Calculated properties

Task: estimate the DFT (PBE) result for a (111) slab of CaF2-type nickel disilicide (12.4-Å-thick slab) (remark: doubtful: it includes the strain energy of another functional's geometry).
Answer: specific surface energy 0.98 J/m²

Q: What does DFT (PBE) give for a (11-20) slab of ordered Sn₀.₅Ge₀.₅Te (space group R3m) (4.3-Å-thick slab) (remark: doubtful: it includes the strain energy of another functional's geometry)?
A: The specific surface energy is 0.14 J/m².

Task: estimate the DFT (PBE) result for the (110) surface of PbGe (space group F-43m) (18.2 Å film).
Answer: specific surface energy 0.52 J/m²

Task: estimate the DFT (PBE) result for a (010) slab of LiSbSe₂ (space group Cm) (11.2-Å-thick slab) (remark: doubtful: it includes the strain energy of another functional's geometry).
Answer: specific surface energy 0.13 J/m²

Q: What does optB88-vdW give for a (100) slab of T′-phase lanthanum cuprate (4.0-Å-thick slab) (remark: doubtful: it includes the strain energy of another functional's geometry)?
A: The specific surface energy is 1.19 J/m².

Task: estimate the DFT (PBE) result for a (11-20) slab of CSi₃ (space group R3m) (10.2-Å-thick slab) (remark: doubtful: it includes the strain energy of another functional's geometry).
Answer: specific surface energy 0.74 J/m²

Q: What does PW91 give for a (10-10) slab of epsilon-tantalum nitride (space group P-62m) (10.6-Å-thick slab) (remark: doubtful: it includes the strain energy of another functional's geometry)?
A: The specific surface energy is 3.42 J/m².

Task: estimate the MACE-MPA-0 (machine-learned potential) result for a (001) slab of GaAl₂ (space group C2/c) (9.2-Å-thick slab).
Answer: specific surface energy 0.62 J/m²

Task: estimate the PW91 result for a (001) slab of ZrPtSi (space group Pnma) (11.3-Å-thick slab) (remark: doubtful: it includes the strain energy of another functional's geometry).
Answer: specific surface energy 2.23 J/m²

Q: What does DFT (r2SCAN) give for a (100) slab of Cu₂TlSe₂ (space group I4/mmm) (5.7-Å-thick slab)?
A: The specific surface energy is 0.40 J/m².

Task: estimate the DFT (r2SCAN) result for the (010) surface of Ge2Sc2SeTe4 (space group Cm) (11.5 Å film).
Answer: specific surface energy 0.17 J/m²

Task: estimate the DFT (PBEsol) result for a (110) slab of L10 PtFe (space group P4/mmm) (9.5-Å-thick slab).
Answer: specific surface energy 2.53 J/m²